DFT results

Crystal & Symmetry & Theory & Remark & Result \\
\hline
Fr$_3$NbF$_7$ & #8 & HSE06 & - & computed minimum vertical gap between the valence and conduction bands 2.18 eV \\
Rb$_2$SrGeCl$_6$ & #14 & HSE06 & - & computed minimum vertical gap between the valence and conduction bands 4.84 eV; computed energy gap including spin-orbit interaction 4.75 eV \\
FeGeOS & #29 & HSE06 & - & computed minimum vertical gap between the valence and conduction bands 2.32 eV \\
MnTiF6 & R-3 & HSE06 & - & computed minimum vertical gap between the valence and conduction bands 3.94 eV \\
C$_4$H$_{14}$ClErO$_9$ & #15 & r2SCAN+rVV10 & 4f levels left out & computed minimum vertical gap between the valence and conduction bands 5.72 eV \\
Cs2KTlCl6 & Fm-3m & HSE06 & - & computed minimum vertical gap between the valence and conduction bands 3.80 eV; computed energy gap including spin-orbit interaction 3.74 eV; computed direct band gap with SOC 3.79 eV \\
Na$_2$SrMnV$_2$O$_8$ & #14 & HSE06 & - & computed minimum vertical gap between the valence and conduction bands 3.42 eV \\
Ca$_2$Zn$_2$P$_3$ & #12 & HSE06 & - & computed minimum vertical gap between the valence and conduction bands 1.03 eV; computed energy gap including spin-orbit interaction 0.98 eV \\
C$_5$H$_6$BrNO$_4$S & #14 & HSE06 & - & computed minimum vertical gap between the valence and conduction bands 4.32 eV; computed energy gap including spin-orbit interaction 4.30 eV \\
KPrTe$_4$ & #125 & HSE06 & 4f levels left out & computed minimum vertical gap between the valence and conduction bands 1.57 eV; computed energy gap including spin-orbit interaction 0.74 eV; computed direct band gap with SOC 1.50 eV \\
RbMgMnBr$_5$ & #15 & r2SCAN+U+rVV10 & - & computed minimum vertical gap between the valence and conduction bands 4.25 eV \\
Y$_3$O$_2$F$_5$ & #62 & HSE06 & - & computed minimum vertical gap between the valence and conduction bands 7.54 eV; computed energy gap including spin-orbit interaction 7.54 eV \\
ZnAl2SeS3 & P1 & HSE06 & - & computed minimum vertical gap between the valence and conduction bands 3.96 eV; computed energy gap including spin-orbit interaction 3.88 eV \\
LiAc$_2$BiO$_6$ & #14 & HSE06 & - & computed minimum vertical gap between the valence and conduction bands 3.86 eV; computed energy gap including spin-orbit interaction 3.63 eV; computed direct band gap with SOC 3.88 eV \\
Ta$_3$O$_6$N & #8 & GW (G0W0@r2SCAN) & - & computed minimum vertical gap between the valence and conduction bands 3.98 eV; Z$_{VBM}$ 0.77; Z factor at the conduction band edge 0.80; computed energy gap including spin-orbit interaction 3.57 eV; computed direct band gap with SOC 3.96 eV \\
Sr$_5$Sb$_3$Br & #193 & r2SCAN+rVV10 & - & computed minimum vertical gap between the valence and conduction bands 0.55 eV; computed energy gap including spin-orbit interaction 0.51 eV \\
Na2Cu2TeO6 & C2/m & HSE06 & - & computed minimum vertical gap between the valence and conduction bands 3.98 eV; computed energy gap including spin-orbit interaction 3.92 eV \\
BaYCuTe3 & P21/m & HSE06 & - & computed minimum vertical gap between the valence and conduction bands 1.03 eV; computed energy gap including spin-orbit interaction 0.87 eV; computed direct band gap with SOC 0.87 eV \\
Cu$_4$FeGe$_2$S$_7$ & #5 & HSE06 & - & computed minimum vertical gap between the valence and conduction bands 1.85 eV \\
Na$_2$HgSnSe$_4$ & #82 & r2SCAN+rVV10 & - & computed minimum vertical gap between the valence and conduction bands 1.44 eV; computed energy gap including spin-orbit interaction 1.40 eV \\
Hf$_3$Sn$_2$S$_8$ & #12 & HSE06 & - & computed minimum vertical gap between the valence and conduction bands 1.62 eV; computed energy gap including spin-orbit interaction 1.27 eV; computed direct band gap with SOC 1.61 eV \\
CaSbO$_2$At & #63 & HSE06 & - & computed minimum vertical gap between the valence and conduction bands 3.60 eV; computed energy gap including spin-orbit interaction 2.62 eV; computed direct band gap with SOC 2.82 eV \\
SrYCuSe$_3$ & #11 & HSE06 & - & computed minimum vertical gap between the valence and conduction bands 1.49 eV; computed energy gap including spin-orbit interaction 1.48 eV \\
Li$_4$HfS$_4$ & #12 & HSE06 & - & computed minimum vertical gap between the valence and conduction bands 2.32 eV; computed energy gap including spin-orbit interaction 2.32 eV; computed direct band gap with SOC 2.32 eV \\
CsAlVO(PO$_4$)$_2$·H$_2$O & #14 & HSE06 & - & computed minimum vertical gap between the valence and conduction bands 4.36 eV \\
C$_5$H$_{13}$ClN$_2$O & #4 & HSE06 & - & computed minimum vertical gap between the valence and conduction bands 6.79 eV; computed energy gap including spin-orbit interaction 6.74 eV \\
TlAgNpS$_3$ & #63 & HSE06 & - & computed minimum vertical gap between the valence and conduction bands 1.97 eV \\
Ca$_2$(O$_2$)Cl$_2$ & #12 & r2SCAN+rVV10 & - & computed minimum vertical gap between the valence and conduction bands 3.69 eV \\
TlRa$_2$BiO$_6$ & #87 & HSE06 & - & computed minimum vertical gap between the valence and conduction bands 0.19 eV; computed energy gap including spin-orbit interaction 0.17 eV; computed direct band gap with SOC 0.17 eV \\
K3Ti(O2)2F3 & Cmcm & HSE06 & - & computed minimum vertical gap between the valence and conduction bands 4.61 eV; computed energy gap including spin-orbit interaction 4.61 eV \\
Na3AlF6 & Immm & HSE06 & - & computed minimum vertical gap between the valence and conduction bands 8.32 eV; computed energy gap including spin-orbit interaction 8.31 eV \\
indium tellurate (In$_2$TeO$_6$) & #58 & HSE06 & - & computed minimum vertical gap between the valence and conduction bands 3.40 eV; computed energy gap including spin-orbit interaction 3.41 eV; computed direct band gap with SOC 3.41 eV \\